Crystal; System; Functional; Remark; E_t − E_v (0/-1), Si0.5Ge0.5 [eV]
interstitial H near the interface of SiO2 on Si0.5Ge0.5(001) strained to Si; 0.4 Å into the amorphous SiO2 from interface 2, bonded to 1 Si at charge +1, bonded to 1 Si at charge -1; HISS; "one site in one model; its rebonding leaves an atom further out short of a bond; the same calculation in HSE06 missed its lab check"; 0.62